Computed values

HfVS2Se2 (Pm) by rVV10 → density of states within about 0.2 eV of the Fermi level 0.456 states/eV per atom, spin polarisation near the Fermi level 81.39 %, largest spin moment on one atom 1.162 μB
CuNiSb2 (P-3m1), (11-20) surface, film 8.1 angstroms in thickness by r2SCAN → density of states within about 0.2 eV of the Fermi level 0.397 states/eV per atom
BiNiSn (R-3m), (11-20) surface, film 6.4 angstroms in thickness by PBEsol (remark: doubtful) → density of states within about 0.2 eV of the Fermi level 0.712 states/eV per atom
Co7Mn3 (P4/mmm), (101) surface, film 7.2 angstroms in thickness by HSE06 (remark: not the ground state; doubtful: the run may have ended in a false, metastable or unconverged electronic or spin state) → density of states within about 0.2 eV of the Fermi level 0.262 states/eV per atom, spin polarisation near the Fermi level -1.19 %
Mg3Pt2Rh (P-3m1), (10-10) surface, film 11.4 angstroms in thickness by r2SCAN → density of states within about 0.2 eV of the Fermi level 0.376 states/eV per atom
Ba2PSb2Sc2 (I4/mmm), (100) surface, film 12.3 angstroms in thickness by r2SCAN → density of states within about 0.2 eV of the Fermi level 0.594 states/eV per atom
Pt5Pd3 (P4/mmm), (110) surface, 3.9 Å film by r2SCAN+rVV10 (remark: doubtful) → density of states within about 0.2 eV of the Fermi level 1.714 states/eV per atom
RhSr2Zn (R3m), (11-20) surface, film 6.5 angstroms in thickness by r2SCAN (remark: doubtful) → density of states within about 0.2 eV of the Fermi level 0.595 states/eV per atom
AgGaSr2 (Amm2), (010) surface, film 9.1 angstroms in thickness by r2SCAN (remark: doubtful) → density of states within about 0.2 eV of the Fermi level 0.737 states/eV per atom
Y3Ag8, (001) film, about 11 Å thick ({210} on the underlying cubic axes), with Au for the outermost Ag by HSE06 → density of states within about 0.2 eV of the Fermi level 0.454 states/eV per atom
BaIrZr (P4/nmm), (100) surface, film 11.7 angstroms in thickness by LDA → density of states within about 0.2 eV of the Fermi level 1.224 states/eV per atom
CuNb2, film, in (001) orientation,, about 9 Å thick, with zirconium in place of the outermost niobium by HISS → density of states within about 0.2 eV of the Fermi level 0.714 states/eV per atom
Mo4Ta4W3 (C2/m), (110) surface, film 4.4 angstroms in thickness by r2SCAN → density of states within about 0.2 eV of the Fermi level 1.027 states/eV per atom
MgTi5 (P-6m2) by HISS → density of states within about 0.2 eV of the Fermi level 0.476 states/eV per atom
In3Rh2Sc3 (P-62m) by HISS (remark: doubtful: the k-mesh, or the interpolation on it, may be too coarse) → density of states within about 0.2 eV of the Fermi level 0.665 states/eV per atom
Ca3Al2Si2 (Immm), (010) surface, 6.7 Å film by PBEsol → density of states within about 0.2 eV of the Fermi level 0.557 states/eV per atom